{"formula": "Fe5Ni", "sg": "P-6m2", "xc": "LDA", "magnetic moment [μB/atom]": 0.00}
{"formula": "orthorhombic AgMnO2", "sg": "Cmcm, #63", "case": "biaxially strained by +3% in the (001) plane", "xc": "PBEsol", "magnetic moment [μB/atom]": 1.00}
{"formula": "hexagonal GdCuSn", "sg": "P6_3mc, #186", "case": "[1-100] axis strained by +2%, remaining dimensions unchanged", "xc": "PBE", "magnetic moment [μB/atom]": 2.35}
{"formula": "orthorhombic Sr2LaNiO5", "sg": "Cmc2_1, #36", "xc": "r2SCAN", "magnetic moment [μB/atom]": 0.00}
{"formula": "triclinic SrV2P4O14", "sg": "P-1, #2", "xc": "r2SCAN", "magnetic moment [μB/atom]": 0.19}
{"formula": "rhombohedral CuZnO2", "sg": "R-3m, #166", "xc": "PBE", "magnetic moment [μB/atom]": 0.25}
{"formula": "orthorhombic Pt5Ni3", "sg": "Cmm2, #35", "xc": "LDA", "magnetic moment [μB/atom]": 0.38}
{"formula": "RhCoNi2", "sg": "C2/m", "xc": "PBEsol", "magnetic moment [μB/atom]": 0.94}
{"formula": "CuCoNiF6", "sg": "P42nm", "xc": "r2SCAN", "magnetic moment [μB/atom]": 0.00}
{"formula": "trigonal FePtNi", "sg": "P3m1, #156", "case": "biaxially strained by -2% in the (0001) plane", "xc": "PW91", "magnetic moment [μB/atom]": 1.23}
{"formula": "orthorhombic YCrO3", "case": "shear strain of +1.2% between the [100] and [001] directions", "xc": "PBE", "remark": "not the ground state", "magnetic moment [μB/atom]": 0.60}
{"formula": "tetragonal KYCo2O6", "sg": "P4/mmm, #123", "xc": "PBEsol", "magnetic moment [μB/atom]": 0.37}